Computed values

[rev-vdW-DF2] an adlayer of NO on Al/Ru-terminated RuAl(110), 1.01 nm² cell (remark: not checked against measurements): average binding energy per adsorbate at 13.8 per nm², with negative meaning bound = -1.99 eV
[optB88-vdW//rev-vdW-DF2] η2-CuAl(001) (Al/Cu-terminated, axes b < c < a) with a CH3 adlayer, 1.23 nm² cell (remark: not checked against measurements): average binding energy per adsorbate at 0.8 per nm², with negative meaning bound = -2.50 eV, average binding energy per adsorbate at 4.1 per nm², with negative meaning bound = -2.42 eV, average binding energy per adsorbate at 5.7 per nm², with negative meaning bound = -2.33 eV, average binding energy per adsorbate at 8.1 per nm², with negative meaning bound = -2.22 eV, average binding energy per adsorbate at 8.9 per nm², with negative meaning bound = -2.03 eV